Calculated properties

At the MACE-MPA-0 (machine-learned potential) level, cubic Rh2Zr (space group Fd-3m, no. 227) shows a bulk modulus B0 of 171 GPa.

According to GGA-PBEsol, trigonal PbGe6Si (space group P3m1, no. 156) has a bulk modulus B0 of 60 GPa.

At the PET-OMat-S (machine-learned potential) level, tetragonal ZnPd2Sc (space group P4/mmm, no. 123) shows a bulk modulus B0 of 119 GPa.

According to HSE06 hybrid DFT, rhombohedral TaTi7C4 (space group R3m, no. 160) has a bulk modulus B0 of 162 GPa.

According to GGA-PBEsol, orthorhombic Al3BSb3As (space group Amm2, no. 38) has a bulk modulus B0 of 66 GPa.

According to GGA-PBEsol, tetragonal HgBeS2 (space group P-4m2, no. 115) has a bulk modulus B0 of 77 GPa.

At the Stillinger-Weber (force field) level, monoclinic ordered Cd0.8Zn0.2S0.2Te0.8 (space group Cm, no. 8) shows a bulk modulus B0 of 48 GPa.

At the PET-OMat-S (machine-learned potential) level, tetragonal In2CuAgTe4 (space group I-42m, no. 121) shows a bulk modulus B0 of 40 GPa.

According to PET-OMat-S+D3(BJ) (machine-learned potential), orthorhombic AlAuSe2 (space group Pccm, no. 49) has a bulk modulus B0 of 26 GPa.

According to PET-OMat-S (machine-learned potential), rhombohedral TiYN2 (space group R-3m, no. 166) has a bulk modulus B0 of 197 GPa.

At the HSE06 hybrid DFT level, orthorhombic Bi4YLa3 (space group Cmmm, no. 65) shows a bulk modulus B0 of 53 GPa.

According to PET-OMat-S (machine-learned potential), rhombohedral AuLa2 (space group R-3m, no. 166) has a bulk modulus B0 of 33 GPa.

At the GGA-PBEsol level, tetragonal InAu5P (space group P4/mmm, no. 123) shows a bulk modulus B0 of 132 GPa.

According to PET-MAD-S 1.6 (machine-learned potential), triclinic In3ZnPSe4 (space group P1, no. 1) has a bulk modulus B0 of 35 GPa.

According to HSE06 hybrid DFT, cubic PtMoNbTi (space group F-43m, no. 216) has a bulk modulus B0 of 227 GPa.

According to GGA-PBEsol, rhombohedral In2BaP2 (space group R-3m, no. 166) has a bulk modulus B0 of 53 GPa.